DFT results

| Formula | Space group | Case | Functional | Remark | Result |
|---|---|---|---|---|---|
| Si2H6 adsorbed on fluorinated monoclinic HfO2(001), with 7.6 bridging F per nm² | - | coverage 0.95 per nm², intact | rev-vdW-DF2//r²SCAN+rVV10 | not checked against measurements; one of several forms of this termination; the surface is metastable, as it has a lower form | Ead (negative values indicate attraction to the surface) -0.50 eV |
| thermal ALD of iridium films on Ir(111) from Ir(CH2CHCH2)3, with N2O as the second reactant | - | doses: 10 Pa for 2 s then 100 Pa for 10 s, with 5 s purges | a mean-field microkinetic model on r²SCAN+rVV10//rev-vdW-DF2 (worse than guessing on published processes) | this model missed its lab check; the precursor already loosens a ligand as it lands; the model has no sink for the precursor's carbon, so any that stays limits growth; no sign that the precursor is stable | ALD window upper limit (scan range 50–400 °C) 300 °C |
| reaction RuCp2* → Ru(cyclo[CCHCHCHCH])(Cp)* + H* on Ru(0001) precovered with 1.3 (Cp) per nm² | - | 1.59 nm² surface supercell | RPBE//rev-vdW-DF2 | it binds differently on the clean surface | change in apparent activation energy relative to the clean surface, both measured from the gas phase 0.34 eV |
| gas-phase reaction Si2H6 + NH3 → SiH3(NH2) + SiH4 | - | - | transition-state theory on r²SCAN-D4//PBE0-D3(BJ) | not checked against measurements; the barrier from the reactants' complex may be much higher | log10 of the reaction frequency per molecule (s⁻¹) in 100 Pa of co-reactant at 200 °C -13.3; log10 of the reaction frequency per molecule (s⁻¹) in 100 Pa of co-reactant at 300 °C -10.4; log10 of the reaction frequency per molecule (s⁻¹) in 100 Pa of co-reactant at 400 °C -8.3 |
| F-covered Si0.5Ge0.5(100) surface (2×1, 1 F on each dimer atom) | - | etch step (*Ge)(*GeF)(*Si)SiF + HF(g) → (*Ge)(*GeF)SiF2 + *SiH (HF breaking the Si-Si back bond), central Si, starting bonds to F/Si/Ge/Ge = 1.59/2.35/2.39/2.47 Å, dissociation of the 2.35 Å bond, 1.22 nm² per cell | HSE06-D3(BJ)//r²SCAN+rVV10 | r2SCAN+rVV10 missed its lab check on barriers; one random arrangement of the alloy | activation barrier relative to the adsorbed reactants 1.75 eV; ETS (relative to separated reactants) 1.28 eV; backward barrier 1.96 eV |
| a free-standing (001) film of 6 cation layers cut from tetragonal (P42/nmc) Hf0.5Zr0.5O2 | - | indexed on a 3.6 × 3.6 × 5.2 Å cell, Hf and Zr in alternate planes, at -1.5% biaxial strain, bare | r²SCAN+rVV10 | not checked against measurements; the k-mesh can miss a band edge | bulk-referenced electron affinity (average of the two surfaces) 3.33 eV |
| non-crystalline In-Ga oxide of metal composition In:Ga = 1:2 | - | O atom (bonded to 3 Ga at 1.88 to 1.94 Å), defect-free, melt-quenched sample 1 | HSE06 on r²SCAN geometries | such values missed their lab check; a learned potential made the glass | ¹⁷O QCC (C_Q) 6.66 MHz |
| alpha-Ti3SiC2 | - | - | HSE06 | not checked against measurements | ρ₀λ product along a (constant mean free path approximation) 15.3 ×10⁻¹⁶ Ω m²; ρ₀λ product along c (constant mean free path approximation) 14.1 ×10⁻¹⁶ Ω m²; ρλ averaged over directions at constant λ 14.9 ×10⁻¹⁶ Ω m² |
| MgO | Fm-3m | N migration by the vacancy mechanism, path: the lowest for long-range travel, on O's site, paired with a vacancy of O, charge +1 | PBEsol | not checked against measurements | activation barrier for hopping 2.43 eV |
| Ge dangling bond (backed by three Ge) with added H near the interface of nitrided GeO2 on Ge(001) | - | 0.9 angstroms inside the germanium from interface 2 | HSE06 | one site in one model; a lower structure may be missing; not checked against measurements | passivation energy E_pass vs. molecular H2 (EF = Ev + Eg/2 of Ge, exothermic if negative) -0.35 eV |
| gas-phase electron-impact dissociative ionization e + CrOF4 → CrF4⁺ + O + 2e | - | - | B2GP-PLYP-D3(BJ)//ωB97X-D3(BJ) | not checked against measurements; the double hybrid and the other functionals disagree | reaction threshold energy from thermochemistry at 0 K 14.83 eV |
| reaction ScCl2(g) + e⁻ → ScCl(g) + Cl⁻(g) | - | - | ωB97M-V//ωB97X-D3(BJ) | not checked against measurements; a ground state's spin is unsure; spin-contaminated | reaction threshold energy from thermochemistry at 0 K 1.38 eV |
| methylated amorphous SiO2 with 2.8 Si-CH3/nm² and 1.4 OH/nm² (model of SiOCH) | - | reaction O-H* + Ru(acac)2(CO)2 → O-Ru(acac)(CO)2* + Hacac (Ru(acac)2(CO)2 = bis(acetylacetonato)dicarbonylruthenium) at a full inhibitor layer of bis(dimethylamino)dimethylsilane (bound by SiMe2(NMe2)2 + H* → SiC4H12N* + C2H7N; 0.7 per nm²), at a gas pressure of 10 Pa, in a 1.45 nm² simulation cell | transition-state theory on ωB97M-V//r²SCAN+rVV10 | not checked against measurements; from a constrained structure, not a true saddle; one patch of a glass that a learned potential made; the slab may have a lower form; with estimated vibrations | Arrhenius activation energy at 250 °C, relative to the adsorbed state 1.28 eV; lg(k/s⁻¹) for the reaction starting from the adsorbed state, 250 °C -0.6; log10(k_rev/s⁻¹) at 250 °C 10.8; log10 of the reactive uptake coefficient at 250 °C -16.0 |
| dissociation of SiHN(C(CH3)(NCH(CH3)2))(CH(CH3)2)* into SiN(C(CH3)(NCH(CH3)2))(CH(CH3)2)* and H* on the Si-terminated CoSi2(111) surface | - | - | rev-vdW-DF2 | not checked against measurements | ΔEr (each adsorbed species calculated separately) -0.56 eV |
| underdense amorphous InGaZnO4 of density 5.24 g/cm³ | - | O atom (bonded to 2 In, 1 Ga and 1 Zn at 1.94 to 2.28 Å), defect-free, melt-quenched sample 2 | r²SCAN | such values missed their lab check; a learned potential made the glass | ¹⁷O QCC (C_Q) 2.53 MHz; quadrupolar asymmetry parameter ηQ 0.28 |
| isolated neutral H–Br atom pair | - | state: lowest found, ratio: interaction energy / unscreened nuclear repulsion energy | scalar-relativistic r²SCAN | not checked against measurements | screening function Φ(R = 0.6 Å) 0.0567; screening function Φ(R = 0.7 Å) 0.0364; screening function Φ(R = 0.8 Å) 0.0211; screening function Φ(R = 0.9 Å) 0.00988; screening function Φ(R = 1 Å) 0.00187; screening function Φ(R = 1.1 Å) -0.00370 |
| pseudomorphic Zr overlayer on Ti(0001) | - | 3 ML | r²SCAN+rVV10 | the slab's magnetism may be an artefact | vacuum level relative to the Fermi level 4.49 eV; d_min between first-ML atoms and substrate Ti 3.07 Å; layer-resolved Hirshfeld spin moment per atom of the top layer, absolute value 0.50 Bohr magnetons; top-layer d-band centroid relative to the Fermi energy 1.68 eV |
| F-loss channel forming Rh(NH2)⁻ in DEA to gaseous RhF(NH2) | - | - | CCSD(T)//ωB97X-D3(BJ) | not checked against measurements; a ground state's spin is unsure | reaction threshold energy from thermochemistry at 0 K 3.35 eV |
| free-standing rutile (P42/mnm) GeO2(100) slab with 10 cation layers | - | clean surface | r²SCAN+rVV10 | the same calculation in HSE06 missed its lab check; the k-mesh can miss a band edge | depth of the bulk valence band maximum below the average of the two surface vacuum levels 8.64 eV |
| gaseous SnCl3(SMe)⁻ | - | doublet, anion of: trichloro(methanethiolato)tin | ωB97X-D3(BJ) | - | largest Cl–Sn–S bond angle 101 deg |
| Mo (110), bare | - | reaction Mo(PhEt)2 → C16H19Mo* + H* (by C-H scission; Mo(PhEt)2 = bis(ethylbenzene)molybdenum) at a full inhibitor layer of aniline (bound by aniline → C6H6N* + ½ H2; 2.6 per nm²), 1.54 nm² surface unit cell | r²SCAN+rVV10 | not checked against measurements; a spectator ligand has slipped on or left its metal; an unconfirmed saddle; the inhibitors move aside, over an unknown barrier | activation energy from the adsorbed state 2.82 eV |
| hexagonal Ti | P6_3/mmc, no. 194 | (0001) I1 intrinsic stacking fault, 2% in-plane biaxial compression | RPBE on r²SCAN geometries | not checked against measurements | fault energy per unit area 156 mJ/m² |
| gas-phase dissociative electron attachment e⁻ + Ru(CO)3(CNMe) → Ru(CO)3 + CNMe⁻ (as loosely held pieces) | - | CNMe: methyl isocyanide | B2GP-PLYP-D3(BJ)//ωB97X-D3(BJ) | not checked against measurements | reaction threshold energy from thermochemistry at 0 K 2.33 eV |
| wz-AlN:Ca,Si with 12.5% Ca and 12.5% Si as percentages of all cation sites | - | fully relaxed, single Al36Ca6Si6N48 SQS | PBEsol | the same calculation in r2SCAN+rVV10 missed its lab check | in-plane optical dielectric constant (perpendicular to c) 4.82; εzz^∞ (z ∥ c) 4.97 |